Simulation summary

formula  space group  method  remark  formation enthalpy [eV atom⁻¹]
In2FeS4  #82  hybrid DFT (HSE06)  -  -0.72
SnInP  #107  DFT-LDA  doubtful: it includes the strain energy of another functional's geometry  0.11
TlSr2BiO5  Immm  LAK  -  -1.95
GaInY4N2  #187  hybrid DFT (HSE06)  -  -1.14
PbBaTe2  #123  SCAN  -  -1.17
Al4Si3GeO14  #166  DFT (PBEsol)  -  -2.63
Hg4Cd2SeTe5  Cm  WC  doubtful: it includes the strain energy of another functional's geometry  -0.23
MoTiW2Se8  #25  hybrid DFT (HSE06)  doubtful: it includes the strain energy of another functional's geometry  -0.74
CoUAs2  #129  MS-B86bl  doubtful: it includes the strain energy of another functional's geometry  -0.49
Ti5In3  Cmmm  rMS-RPBEl  -  -0.17
Co2O  #58  RPA@PBEsol  doubtful: it includes the strain energy of another functional's geometry  -0.26
Hf3Si2  P4/mbm  hybrid DFT (HSE06)  -  -0.86
Ag3LaSb2  #164  DFT (PBEsol)  -  -0.44
Sn3Ta2S2Se8  #156  r2SCAN+rVV10  -  -0.62
Bi4Ga4Se8TeS3  Pm  PET-MAD-S 1.6+D3(BJ) (machine-learned potential)  -  -0.53
In2O2ClBr  #25  r2SCAN+D3(BJ)  -  -1.66
In2BiSbO8  Immm  revTPSS  doubtful: it includes the strain energy of another functional's geometry  -1.34
LiIr4Ca2Si3  #115  DFT (PBEsol)  -  -0.78
AlGa3In2As6  #1  DFT (PBEsol)  -  -0.28
CoFe5MnGe  #6  DFT (r2SCAN)  doubtful  -0.06
Al3Ga4P2As5  #44  DFT-LDA  doubtful: it includes the strain energy of another functional's geometry  -0.42
Sn3Ni2La9  #164  DFT (r2SCAN)  -  -0.50
CdBe4Te5  #156  DFT (r2SCAN)  -  -0.42
Cd3ZnTeSe3  #160  DFT (PBEsol)  -  -0.52